DFT results

| formula | case | theory | remark | shortest bond length Ru-C [Å] | longest bond length Ru-C [Å] | bond length Ru-Pt (to the surface) [Å] | height above the adsorbate-free surface's top heavy atom [Å] |
|---|---|---|---|---|---|---|---|
| Pt(111)-(2×2)-O (θ = 1/4, fcc sites) | Ru atom (in C9H9O3Ru; bonded to 7 C, and to Pt of the surface) of the adsorbed product of the step Ru(dmbd)(CO)3 → C9H9O3Ru* + H* (Ru(dmbd)(CO)3 dissociates at a C-H bond of one of the diene's methyls; dmbd = 2,3-dimethylbutadiene), adsorption density 0.94 nm⁻² | r2SCAN+rVV10 | the program warned about the relaxation's electronic state; the product may have lower forms | 1.86 | 2.45 | 2.86 | 1.5 |